DFT results

Crystal; Space group; Functional; Result
MgPtAl2; No. 63; DFT-r2SCAN; "imaginary dielectric function ε2 (interband only) at 3 eV 13; imaginary dielectric function ε2 (interband only) at 5 eV 5.8"
Ta6AlGe; Pm-3; DFT-r2SCAN; "imaginary dielectric function ε2 (interband only) at 0.5 eV 77; imaginary dielectric function ε2 (interband only) at 0.75 eV 52; imaginary dielectric function ε2 (interband only) at 1 eV 23; imaginary dielectric function ε2 (interband only) at 1.25 eV 23; imaginary dielectric function ε2 (interband only) at 1.5 eV 30; imaginary dielectric function ε2 (interband only) at 2 eV 26"
PdUSe3; No. 62; DFT-r2SCAN; "imaginary dielectric function ε2 (interband only) at 3 eV 9.8; imaginary dielectric function ε2 (interband only) at 5 eV 8.4"
Hf5TaRh4; P4/mmm; DFT-r2SCAN; "imaginary dielectric function ε2 (interband only) at 0.5 eV 78; imaginary dielectric function ε2 (interband only) at 0.75 eV 57; imaginary dielectric function ε2 (interband only) at 1 eV 35; imaginary dielectric function ε2 (interband only) at 1.25 eV 30; imaginary dielectric function ε2 (interband only) at 1.5 eV 21; imaginary dielectric function ε2 (interband only) at 2 eV 13"
Zr4Rh; No. 9; DFT-r2SCAN; "imaginary dielectric function ε2 (interband only) at 3 eV 15; imaginary dielectric function ε2 (interband only) at 5 eV 9.7"
CaCo2P2; No. 139; DFT-r2SCAN; "imaginary dielectric function ε2 (interband only) at 3 eV 7.9; imaginary dielectric function ε2 (interband only) at 5 eV 8.2"
LaIr6Ge4; No. 187; DFT-r2SCAN; "imaginary dielectric function ε2 (interband only) at 0.5 eV 35; imaginary dielectric function ε2 (interband only) at 0.75 eV 36; imaginary dielectric function ε2 (interband only) at 1 eV 28; imaginary dielectric function ε2 (interband only) at 1.25 eV 26; imaginary dielectric function ε2 (interband only) at 1.5 eV 19; imaginary dielectric function ε2 (interband only) at 2 eV 21"
CaCu2GaGe; No. 44; DFT-r2SCAN; "imaginary dielectric function ε2 (interband only) at 3 eV 13; imaginary dielectric function ε2 (interband only) at 5 eV 6.6"
NbFe4Ir; No. 216; DFT-r2SCAN; "imaginary dielectric function ε2 (interband only) at 3 eV 16; imaginary dielectric function ε2 (interband only) at 5 eV 11"
LaMg3Pt; P21/m; DFT-r2SCAN; "imaginary dielectric function ε2 (interband only) at 3 eV 8.3; imaginary dielectric function ε2 (interband only) at 5 eV 4.7"
Y3Mg2Pt3In; No. 38; DFT-r2SCAN; "imaginary dielectric function ε2 (interband only) at 3 eV 8.6; imaginary dielectric function ε2 (interband only) at 5 eV 6.5"
LaCo2Ru; No. 166; DFT-r2SCAN; "imaginary dielectric function ε2 (interband only) at 3 eV 19; imaginary dielectric function ε2 (interband only) at 5 eV 6.9"